Simulation summary

1. MgO, cobalt dopant on a magnesium site, charge -1, spin 1, about Oh symmetry, nucleus: Mg with 6 O at 2.01 to 2.11 Å, 4.22 Å from the atom with the most spin, mean of 6 alike: PBEsol on HSE06 geometries quadrupole coupling eQVzz/h of ²⁵Mg -3.93 MHz, net spin on the atom (in its Voronoi cell) 0.004 electrons
2. monoclinic ZrO<sub>2</sub> [P2<sub>1</sub>/c, monoclinic], silicon dopant on a zirconium site complexed with a magnesium dopant on a zirconium site, charge -1, spin 1/2, about C1 symmetry, nucleus: Mg with 7 O at 2.04 to 2.42 Å, part of the defect, 4.79 Å from the atom with the most spin: HSE06 (remark: this charge is never the stable one) quadrupole coupling eQVzz/h of ²⁵Mg 4.75 MHz, field-gradient asymmetry η 0.27, net spin on the atom (in its Voronoi cell) 0.001 electrons
3. h-BN, nitrogen vacancy complexed with a magnesium dopant on a boron site, at the measured lattice, charge +1, spin 1/2, about Cs symmetry, nucleus: Mg with 3 N at 1.98 to 2.19 Å, part of the defect, 1.98 Å from the atom with the most spin: HSE06 quadrupole coupling eQVzz/h of ²⁵Mg -8.33 MHz, field-gradient asymmetry η 0.12, net spin on the atom (in its Voronoi cell) 0.001 electrons, net s spin on the atom (in its PAW sphere) -0.005 electrons, net p spin on the atom (in its PAW sphere) 0.001 electrons, net d spin on the atom (in its PAW sphere) 0.004 electrons
4. alpha-Al<sub>2</sub>O<sub>3</sub>, magnesium dopant on an aluminum site complexed with a carbon dopant on an aluminum site, charge -1, spin 1/2, about C1 symmetry, nucleus: Mg with 6 O at 1.94 to 2.10 Å, part of the defect, 2.96 Å from the atom with the most spin: r²SCAN on HSE06 geometries quadrupole coupling eQVzz/h of ²⁵Mg 7.13 MHz, net spin on the atom (in its Voronoi cell) 0.002 electrons